Calculated properties

Compound; System; Theory; Remark; Result
loss of one O atom from adsorbed OOH to the Ru(0001) surface, leaving OH* and O*; -; harmonic transition-state theory on r2SCAN+rVV10//rev-vdW-DF2; "the same calculation in rev-vdW-DF2 missed its lab check on barriers; a bond is so stretched that an adsorbate may be little more than its pieces; the path may not begin at the reactant's pose; no saddle was found on the path"; "log10 of the forward rate constant in s⁻¹ (200 °C) 12.9; log10 of the forward rate constant in s⁻¹ (300 °C) 13.0; log10 of the forward rate constant in s⁻¹ (400 °C) 13.1"
the reaction Mo(CH2CHCH2)Cp(CO)2* → Mo(CH2CHCH)Cp(CO)2* + H* on Mo(110) precovered with 11.4 H per nm²; 1.75 nm² cell; harmonic transition-state theory on rev-vdW-DF2; "this method missed its lab check on clean surfaces' barriers; an adsorbed state may be short-lived; may be too fast, as any rise to the separated fragments isn't counted"; "log10 of the forward rate constant in s⁻¹ (200 °C) 9.6; log10 of the forward rate constant in s⁻¹ (300 °C) 10.2; log10 of the forward rate constant in s⁻¹ (400 °C) 10.7"
C2H2* → 2 CH* on Si-precovered Ir(111) (16.5 Si/nm²); supercell area of 1.03 nm²; harmonic transition-state theory on optB88-vdW//rev-vdW-DF2; "the same calculation in rev-vdW-DF2 missed its lab check on clean surfaces' barriers; the surface itself rearranges; the layer has a lower arrangement that the search missed; the layer is metastable"; "log10 of the forward rate constant in s⁻¹ (200 °C) -5.9; log10 of the forward rate constant in s⁻¹ (300 °C) -2.5; log10 of the forward rate constant in s⁻¹ (400 °C) -0.1"
loss of one H atom from adsorbed CH3CH2CH2CH2 to the Rh(111) surface, leaving CH3CH2CHCH2* and H*; -; harmonic transition-state theory on r2SCAN+rVV10//rev-vdW-DF2; "the same calculation in rev-vdW-DF2 missed its lab check on barriers; the slab's lower magnetic state isn't used"; "log10 of the forward rate constant in s⁻¹ (200 °C) 11.5; log10 of the forward rate constant in s⁻¹ (300 °C) 11.8; log10 of the forward rate constant in s⁻¹ (400 °C) 12.0; log10 of the backward rate constant in s⁻¹ (300 °C, per site at unit coverages) 6.5"